A Ga atom (bonded to 4 O and 1 H; to 5 O without the defect; 1.56 Å from the defect) at an O vacancy holding one H (charge -1; as H on metal; the missing O was bonded to 2 In and 1 Ga; nearest metals Ga at 1.6 Å, In at 1.6 Å, In at 2.8 Å, Ga at 3.2 Å and Zn at 3.5 Å) in amorphous In-Ga-Zn oxide (In:Ga:Zn = 2:1:2) was studied in LAK on r²SCAN geometries (remark: such values missed their lab check; a learned potential made the glass; it may ionize in a larger cell; metals trap two of the electrons, and in HSE06 such forms are almost never as stable as charge +1), where its quadrupole coupling C_Q of ⁷¹Ga equals 15.3 MHz.

Al(iPr-amd)(C<sub>2</sub>H<sub>5</sub>)<sub>2</sub>* → Al(C<sub>2</sub>H<sub>5</sub>)<sub>2</sub>* + iPr-amd* on Al-terminated NiAl(100) (iPr-amd: N,N'-diisopropylacetamidinate) was studied in RPBE//rev-vdW-DF2 (remark: a bond is so stretched that an adsorbate may be little more than its pieces; the reactant is unbound in this method, so this means little), where its activation barrier from the adsorbed reactant equals 0.31 eV.

the tantalum impurity at the asymmetric Σ9 CSL boundary on (111)/(-1-15), tilted about [1-10], in fcc Cu (solute at the Cu site with the most free volume, 1 atom per 1.00 nm²) was studied in DFT (r2SCAN) (remark: this method missed its lab check), where its segregation energy from a substitutional site in bulk Cu (negative if bound) equals -0.47 eV.

The reaction Sn(C2H5)* + 3 F* → Sn vacancy + SnF3(C2H5)(g) at a top Sn atom (originally bonded to 5 O and 1 F) on rutile SnO<sub>2</sub>(110) fluorinated to a coverage of 9.3 F atoms/nm² (cell area 1.29 nm²) was studied in rev-vdW-DF2//r²SCAN+rVV10 (remark: not checked against measurements; a state may be metastable; sensitive to the slab's thickness), where its desorption energy of the etch product equals 4.62 eV.

Within rev-vdW-DF2, dissociation of adsorbed HCl into Cl and H on the mixed Al/Co-terminated (110) surface of CoAl at a precoverage of 7.7 Cl per nm² (A = 0.91 nm²) (remark: this method missed its lab check on clean surfaces' barriers; the saddle is mainly another motion than the bond's breaking) is found to have an activation barrier from the adsorbed reactant of 0.31 eV and a reverse activation barrier from the separately adsorbed products of 1.50 eV.

Within rev-vdW-DF2 + harmonic transition-state theory, F diffusion into the stepped Mo(321) surface (most weakly bound F adatom at a coverage of 10.8 atoms/nm² (6 per cell), the rest remaining adsorbed, from its most stable surface site to its most stable subsurface site within 2.15 Å of the surface) (remark: not checked against measurements; a lower route may have been missed) is found to have a log10 of the rate constant in s⁻¹ (200 °C) of -40.9, a log10 of the rate constant in s⁻¹ (300 °C) of -31.6 and a log10 of the rate constant in s⁻¹ (400 °C) of -25.1.

aqueous Ge-Si scission with F⁻ as the etching species (Ge(OH)F<sub>2</sub>-SiH<sub>3</sub> cluster for SiGe) (with 3 extra explicit water molecules and 1 M etchant, via an associative route) was studied in ωB97M-V/SMD//B3LYP-D4 (remark: this method missed its lab check), where its Gibbs energy of the reactant complex relative to the separated reactants (25 °C) equals 15.8 kJ/mol, its Gibbs energy of the intermediate relative to the separated reactants (adduct, 25 °C) equals -4.0 kJ/mol, its Gibbs energy of the second transition state relative to the separated reactants (Ge-O forms, Ge-Si breaks and H transfer, 25 °C) equals 150.7 kJ/mol and its Gibbs energy of the product complex relative to the separated reactants (25 °C) equals -30.2 kJ/mol.

Within harmonic transition-state theory on r²SCAN+rVV10//rev-vdW-DF2, the reaction HCHO* → HCO* + H* on Rh(111) precovered with 11.9 F per nm² (1.01 nm² cell) (remark: the same calculation in rev-vdW-DF2 missed its lab check on clean surfaces' barriers; an adsorbed state may be short-lived; the barrier may be too high, as the path starts above the reactants' lowest state; only an estimate, as no saddle converged; the slab's lower magnetic state isn't used) is found to have a log10 of the backward rate constant in s⁻¹ (300 °C, per site at unit coverages) of 11.8.

Within DFT (r2SCAN), Ga at the As site near the interface of pseudomorphic In<sub>0.5</sub>Ga<sub>0.5</sub>As on an InP(001) substrate (9.6 angstroms inside the In<sub>0.5</sub>Ga<sub>0.5</sub>As from interface 2, at a site with 2 Ga and 2 In bonds) (remark: one site in one model; the same calculation in HSE06 missed its lab check) is found to have an effective correlation energy U (charge -1) of 0.33 eV.

An In atom (bonded to 5 O at 2.04 to 2.23 Å) in amorphous oxide of In and Ga in the atomic ratio 1:5 (defect-free quenched configuration #5) was studied in HSE06 on r²SCAN geometries (remark: such values missed their lab check, which had only other elements; a learned potential made the glass), where its quadrupole coupling C_Q of ¹¹⁵In equals 333 MHz.

An O atom (bonded to 4 In; 2.28 Å from the defect) at an O vacancy (charge +2; the missing O was bonded to 4 In; nearest metals In at 2.1 Å, In at 2.2 Å, In at 2.4 Å, In at 2.6 Å and In at 3.5 Å) in amorphous oxide of In and Ga in the atomic ratio 3:1 was studied in LAK on r²SCAN geometries (remark: such values missed their lab check; a learned potential made the glass; the structure isn't a minimum in HSE06), where its quadrupole coupling C_Q of ¹⁷O equals 2.99 MHz.

Within r²SCAN+rVV10, planar-constrained layered-hexagonal Zn<sub>0.67</sub>Mg<sub>0.33</sub>O:S (S on 4.17% of anion sites) (σ = 0, single SQS configuration, Zn<sub>32</sub>Mg<sub>16</sub>O<sub>46</sub>S<sub>2</sub>) (remark: not checked against measurements) is found to have an energy relative to the wurtzite phase of 68.8 meV per formula unit.

Within optB88-vdW//rev-vdW-DF2, the reaction Co(acac)3* → Co(CH3C(O)CHC(CH2)O)(acac)2* + H* on Co/Si-terminated CoSi(100) precovered with 1.9 N(CH3)2 per nm² (1.56 nm² cell, acac: acetylacetonate) (remark: the same calculation in rev-vdW-DF2 missed its lab check on clean surfaces' barriers; any barrier to entering the layer is left out) is found to have an energy of the transition state relative to the gas-phase reactant of -0.77 eV.

A Zn atom (bonded to 4 O; 3.24 Å from the defect) at interstitial H (charge -1; as a hydroxyl; nearest metals Zn at 2.4 Å, Ga at 2.4 Å, Zn at 2.4 Å, Zn at 2.7 Å and Ga at 3.1 Å) in a-In–Ga–Zn–O with cation ratio In:Ga:Zn = 2:1:3 was studied in DFT (r2SCAN) (remark: not checked against measurements; a learned potential made the glass; it may ionize in a larger cell; metals trap two of the electrons, and in HSE06 such forms are almost never as stable as charge +1; without the cell's charged background, about 0.2 eV higher per unit of positive charge; with the core hole its sign may differ), where its initial-state Zn 1s binding-energy shift (relative to its element's mean in the defect-free film) equals -0.25 eV and its initial-state Zn 1s binding-energy shift (relative to the same atom without the defect) equals -0.02 eV.

An O atom (of a hydroxyl; neighbours Ga at 1.89 Å (which has 4 O), Ga at 1.89 Å (3 O); H at 0.973 Å; 0.97 Å from the defect) at an O vacancy holding two H (charge +2; as one H on metal and a hydroxyl; the missing O was bonded to 3 Ga; nearest metals Ga at 1.8 Å, Ga at 2.0 Å, Ga at 2.2 Å, Ga at 3.1 Å and Zn at 3.6 Å) in amorphous oxide of Ga and Zn in the atomic ratio 5:1 was studied in r²SCAN ΔSCF (remark: a learned potential made the glass; without the cell's charged background, about 0.2 eV higher per unit of positive charge), where its core-level O 1s binding-energy shift (relative to its element's mean in the defect-free film) equals 2.10 eV.

N(CH<sub>3</sub>)<sub>2</sub> transfer from adsorbed Hf(N(CH<sub>3</sub>)<sub>2</sub>)3 to the Hf/N-terminated HfN(100) surface to leave adsorbed Hf(N(CH<sub>3</sub>)<sub>2</sub>)2 was studied in RPBE//rev-vdW-DF2, where its activation barrier from the adsorbed reactant equals 0.90 eV.

Within r²SCAN with half a core hole, an O atom (neighbours Ga at 1.81 Å (which has 4 O), Ga at 1.95 Å (5 O), Zn at 2.08 Å (5 O)) in amorphous In-Ga-Zn oxide (In:Ga:Zn = 2:2:1) (defect-free, quenched sample 6, 1 eV broadening, energy scale calibrated to ZnO's measured peak) (remark: such values missed their lab check; a learned potential made the glass) is found to have an onset of the O K-edge absorption (where the cross-section reaches 0.25 Mb) of 532.36 eV, a centroid of the O K-edge absorption (over 528 to 548 eV) of 538.98 eV, a peak energy of the O K-edge absorption (1st of 2 peaks) of 535.5 eV and a peak energy of the O K-edge absorption (2nd of 2 peaks) of 542.0 eV.

Within DD-PBE0 on HSE06 geometries, Sc on Si's site next to vanadium (V, which isn't a vacancy) on Si's site in 4H-SiC (P63mc) (4H polytype, charge +1, spin 1/2, on the quasi-cubic site of Si and the quasi-cubic site of Si, about C1 symmetry) is found to have a net spin on all the C atoms of 0.86 electrons, a net spin on all the Sc atoms of 0.10 electrons, a net spin on all the Si atoms of 0.04 electrons and a net spin on all the V atoms of -0.01 electrons.

the reaction of WH<sub>3</sub>Cl<sub>3</sub> with H<sub>2</sub> to form WH<sub>4</sub>Cl<sub>2</sub> and HCl in the gas phase was studied in transition-state theory with Eckart tunneling on ωB97M-V//ωB97X-D3(BJ) (remark: this method missed its lab check on rates; a lower saddle may exist), where its log10 of the rate constant in cm³ molecule⁻¹ s⁻¹ (100 °C, high-pressure limit) equals -29.6, its log10 of the rate constant in cm³ molecule⁻¹ s⁻¹ (200 °C, high-pressure limit) equals -25.8, its log10 of the rate constant in cm³ molecule⁻¹ s⁻¹ (300 °C, high-pressure limit) equals -23.3 and its log10 of the rate constant in cm³ molecule⁻¹ s⁻¹ (400 °C, high-pressure limit) equals -21.5.

Within B2GP-PLYP-D3(BJ)//ωB97X-D3(BJ), the gas-phase dissociative ionization e⁻ + MgCl(NEtMe) → Mg(NEtMe)⁺ (rearranged) + Cl + 2 e⁻ (remark: not checked against measurements) is found to have a thermochemical threshold energy at 0 K of 11.45 eV.

Within DFT (r2SCAN), In on Hf's site in amorphous Hf41Si11N48 (mean over sites) (remark: a learned potential made the glass) is found to have a Bader charge of In of 1.09 e, a Bader volume of In of 16.2 Å³, a magnetic moment of In of 0 μB and a distance from In to its nearest atom of 2.20 Å.

A Zn atom (bonded to 4 O; 3.85 Å from the defect) (the higher in shift of 2 such) at two interstitial H from a split H2 (charge 0; as one H on metal and a hydroxyl; the metals nearest to either H are Zn at 1.6 Å, Zn at 2.4 Å, Zn at 2.5 Å, In at 2.6 Å and In at 2.7 Å) in amorphous oxide of In and Zn in the atomic ratio 1:5 was studied in DFT (r2SCAN) (remark: not checked against measurements; a learned potential made the glass; includes a lasting rearrangement of the glass; with the core hole its sign may differ), where its initial-state Zn 1s binding-energy shift (relative to its element's mean in the defect-free film) equals 0.42 eV and its initial-state Zn 1s binding-energy shift (relative to the same atom without the defect) equals 0.19 eV.

R3m InGaZnO<sub>4</sub> with 11.1% of the Ga atoms replaced by V (1.4×10²¹ cm⁻³) (crystalline, separate Ga and Zn layers, periodic dopants (q = 0, site sym. m), undoped r2SCAN cell, w/o SOC) was studied in TASK on r²SCAN geometries (remark: not checked against measurements; another form is close in energy, and other methods may prefer it), where its calculated mean energy of the majority-spin impurity band in the gap (above the valence band edge) equals 2.15 eV, its calculated bottom of the majority-spin impurity band in the gap (above the valence band edge) equals 2.13 eV, its calculated top of the majority-spin impurity band in the gap (above the valence band edge) equals 2.16 eV, its filling of the majority-spin impurity band in the gap equals 100 %, its share on V of the majority-spin impurity band in the gap equals 83 % and its share on V's neighbors of the majority-spin impurity band in the gap equals 11 %.

adsorbed SiH<sub>4</sub> on the silicon-terminated (10-12) surface of TaSi<sub>2</sub> already bearing 7.9 CH<sub>3</sub> per square nanometer (A = 1.53 nm²) was studied in RPBE//rev-vdW-DF2 (remark: the same calculation in rev-vdW-DF2 missed its lab check on clean surfaces; the surface itself rearranges; the layer rearranges into a higher form than its reference, and a lower one may exist; it may split as it lands; an adsorbed state may be short-lived; the layer has a lower arrangement that the search missed), where its change in adsorption energy from the clean surface (positive if weaker) equals 0.42 eV.

Within r²SCAN ΔSCF on r²SCAN+rVV10 geometries, a surface Ga atom (bonded to 3 O, and to Br of the adsorbate; 0.1 Å below the adsorbate-free surface's top heavy atom; Ga-O 1.81 to 1.87 Å, Ga-adsorbate Br 2.41 Å) beside reacted HBr (split into Br (on Ga) and H (on O)) on bare (010) β-Ga<sub>2</sub>O<sub>3</sub> (θ = 0.73 nm⁻²) (remark: its lab check passed, but had no case like this; the surface is metastable, as it has a lower form; other products may be lower) is found to have a core-level Ga 2p3/2 binding-energy shift (relative to the substrate's own line) of 0.91 eV, an initial-state part of the Ga 2p3/2 shift (relative to the substrate's own line) of 0.98 eV and a final-state (screening) part of the Ga 2p3/2 shift (relative to the substrate's own line) of -0.07 eV.

Within r²SCAN on HSE06 geometries, a defect pair of a Ti atom occupying a Hf lattice site and a Lu atom occupying a Hf lattice site in monoclinic HfO<sub>2</sub> (charge +2, spin 3/2, about C1 symmetry, nucleus: Ti with 7 O at 1.83 to 2.21 Å, part of the defect, 2.12 Å from the atom with the most spin) is found to have a net spin on the atom (in its Voronoi cell) of -0.055 electrons.

Within r²SCAN+rVV10, monolayer SnSSe on monolayer SnSe<sub>2</sub>, Se-Sn-S from the bottom, in AbC AbC stacking (sites labeled bottom to top, uppercase for anions and lowercase for cations, strained to the same lattice parameter) (remark: not checked against measurements) is found to have an interlayer spacing between the facing atomic planes of 3.152 Å, an electrostatic potential step (vacuum above minus below) of -301.3 mV, an interlayer shear mode of rigid layers of 16.3 cm-1, an interlayer breathing mode of rigid layers of 26.9 cm-1 and an electron transfer from the lower layer to the upper of 0.02 ×10¹² cm⁻².

Within DFT (r2SCAN), the Si dangling bond backed by N_2O, with added H, in the interface region of Si<sub>2</sub>N<sub>2</sub>O on a Si(001) substrate (in the amorphous Si<sub>2</sub>N<sub>2</sub>O, 3.4 Å away from interface 2) (remark: one site in one model; shallow levels aren't counted; a lower structure may be missing; a form with H as a separate proton is probably lower) is found to have a stable charge across the gap of Si of 0.00 e.

Within DD-PBE0 on HSE06 geometries, Cl on O's site next to Hf on Zr's site in monoclinic ZrO2 (P21/c) (charge 0, spin 1/2, on the O site with 3 Zr at a mean 2.09 Å, about C1 symmetry, nucleus: Zr with 6 O at 2.10 to 2.27 Å and 1 Cl at 2.44 Å, with the most spin) is found to have a net spin on the atom (in its Voronoi cell) of 0.378 electrons.

Within HSE06 on r²SCAN geometries, Si on Ga's site at the Ga core of the Lomer edge dislocation in GaP (F-43m) (Burgers vector 1/2⟨110⟩, line along ⟨110⟩, glide plane (001), core structure: 5/7 ring, one defect per 15.4 Å of line) (remark: not checked against measurements; the crystal between the cell's cores is strongly sheared) is found to have a most stable charge state (at the core, Fermi level at mid-gap) of 1 e and a most stable charge state (in the bulk, Fermi level at mid-gap) of 1 e.

An ordered monolayer of the carboxylic acid C11H5F17O2 (R-COOH → RCOO* + ½ H2, R = 1H,1H,2H,2H-perfluorodecyl) on theta-TaN(0001) terminated by Ta (packing density 3.36 molecules/nm², 1 per supercell) was studied in rev-vdW-DF2 (remark: not checked against measurements), where its work function of the uncoated surface equals 5.30 eV.

[La(C<sub>2</sub>O<sub>4</sub>)(OH)(H<sub>2</sub>O)<sub>5</sub>](aq) (distorted dodecahedral, singlet, ligand bound by 2 carboxyl O; ligand, in any protonation state: oxalate) was studied in B3LYP-D4/C-PCM with no outer waters, where its highest harmonic wavenumber equals 3844 cm-1.